Computed values

bare Ru(0001), (2,4-dimethylpentadienyl)(ethylcyclopentadienyl)ruthenium adsorbed on a full inhibitor layer of bis(dimethylamino)dimethylsilane (bound by SiMe2(NMe2)2 → SiC6H17N2* + ½ H2; 1.9 per nm²), less one molecule per cell,, 1.57 nm² cell by rev-vdW-DF2//r2SCAN+rVV10 (remark: not checked against measurements) -> molecular E_ads, negative for exothermic adsorption -1.08 eV
an isolated pair of neutral Na and Y atoms, lowest electronic state found, classical scattering by the repulsive part of the potential, by centre-of-mass energy by scalar-relativistic Hartree-Fock (remark: not checked against measurements) -> σm at 100 eV 3.53 Å², σm at 300 eV 1.91 Å², σm at 1000 eV 0.945 Å², σm at 3000 eV 0.430 Å²
H/Si(100)-(2×1) at 1 ML coverage (one H on each dimerized Si), band of the C-H stretch of CH2 bonded to C and N (the lower in wavenumber of 2 such; 2 modes per cell) at the reacting site after the step Si-H* + Hf(NEtMe)4 → Si-Hf(NEtMe)3* + HNEtMe, cell covering 1.2 square nanometres by rev-vdW-DF2 (remark: not checked against measurements; the product may have lower forms) -> IR band intensity per simulation cell (electric field along the surface normal) 43 km/mol
zircon (ZrSiO₄), Zr-site vacancy next to a P-on-Si substitution, orthorhombic C_2v center, charge q = -3 by r2SCAN -> mean separation of the defect's phosphorus atom from 2 neighbouring oxygen atoms 1.498 Å, total spin moment m_spin 0 μB
Al-doped antipolar orthorhombic Pbca HfO₂ with 6.25% Al on the cation sites and 1.56% charge-compensating O vacancies on the O sites, coherent with the (111) plane of the polar phase at -1% biaxial strain, in its own most stable orientation, one SQS supercell (Hf₃₀Al₂O₆₃) by HSE06 on r2SCAN+rVV10 geometries (remark: not checked against measurements) -> theoretical E_gap (counting any defect levels) 5.26 eV
aqueous cleavage of the In-N bond of [In(OH)3-NH2]⁻ (a cluster model of InN in an alkali) by H2O2 (keeping its O-O bond), plus 3 explicit H2O, etchant conc. 1 M, route beginning with attachment of the incoming group to the metal by ωB97M-V/SMD//B3LYP-D4 (remark: this method missed its lab check; the metal has fewer neighbors than in many solids, so may react far more easily than its film; the metal may hold too few waters; ωB97M-V's barriers on metals are below measured ones) -> gas-phase electronic contribution to the activation free energy at 25 °C 26.6 kJ mol⁻¹, continuum solvation component of the Gibbs free energy barrier at 25 °C 10.7 kJ mol⁻¹, zero-point energy contribution to the Gibbs free energy of activation at 25 °C -2.6 kJ mol⁻¹, thermal enthalpy term ΔH‡_therm of the Gibbs energy of activation at 25 °C -0.3 kJ mol⁻¹, −TΔS‡ at 25 °C 0.4 kJ mol⁻¹
SiOCH model surface of methylated a-SiO₂ (2.8 Si-CH₃/nm², 1.4 OH/nm²), tricarbonyl(trimethylenemethane)ruthenium adsorbed on a full inhibitor layer of (dimethylamino)dimethyl(3,3,3-trifluoropropyl)silane (bound by SiMe2(C2H4CF3)(NMe2) + H* → SiC5H10F3* + C2H7N; 0.7 per nm²), cell footprint 1.45 nm² by ωB97M-V//r2SCAN+rVV10 (remark: not checked against measurements; one patch of a glass that a learned potential made; the slab may have a lower form) -> molecular E_ads, negative for exothermic adsorption -0.63 eV
added Ru atom in a-W₅₀Si₂₀N₃₀, starting positions at the largest voids, after relaxation, mean over sites by r2SCAN (remark: a learned potential made the glass) -> Bader partial charge of ruthenium at the transition state of the lowest-activation-energy hop -0.56 e, atoms-in-molecules (AIM) volume of Ru at the saddle of the easiest diffusion jump 16.6 Å³, magnetic moment of Ru at the saddle point of the jump with the lowest migration barrier 0.0 μB, first-neighbor distance of Ru at the saddle of the hop with the lowest activation energy 2.12 Å
amorphous InGaZnO4 (cooled at 3 K/ps), O atom (bonded to 2 Ga and 1 Zn at 1.87 to 1.92 Å), defect-free, quenched sample 4 by HSE06 on r2SCAN geometries (remark: such values missed their lab check; a learned potential made the glass) -> ¹⁷O quadrupole coupling C_Q (eQV_zz/h) 5.74 MHz
amorphous Ta₂O₅ surface bearing 4.7 OH groups per nm², reaction HfCp2Cl2 → HfC10H10Cl* + Cl* (HfCp2Cl2 = dichlorobis(cyclopentadienyl)hafnium), 1.27 nm² supercell, gas pressure 10 Pa by transition-state theory on HSE06-D3(BJ)//r2SCAN+rVV10 (remark: r2SCAN+rVV10 missed its lab check on sticking probabilities; one patch of a glass that a learned potential made; the slab has a lower form; with estimated vibrations) -> log10 k_fwd (k_fwd in s⁻¹, adsorbed reactant) at 250 °C 4.1
bare Co(0001), reaction HfCl4 → HfCl3* + Cl* at a full inhibitor layer of acetic acid (bound by AcOH → C2H3O2* + ½ H2; 6.8 per nm²), 1.47 nm² cell by r2SCAN+rVV10 (remark: not checked against measurements; the inhibitors move aside, over an unknown barrier) -> reaction energy with the products still adsorbed, referenced to the separated reactants -0.96 eV
PtNbSi [Pnma, #62], r2SCAN cell and atomic positions, with c > a > b by HSE06 -> ballistic conductance per unit area across the (001) plane 0.385 ×10¹⁵ S/m², ballistic conductance per unit area across the (100) plane 0.307 ×10¹⁵ S/m², ballistic conductance per unit area across the (010) plane 0.409 ×10¹⁵ S/m², ballistic conductance per unit area across the (110) plane 0.377 ×10¹⁵ S/m², ballistic conductance per unit area across the (101) plane 0.343 ×10¹⁵ S/m², ballistic conductance per unit area across the (011) plane 0.386 ×10¹⁵ S/m²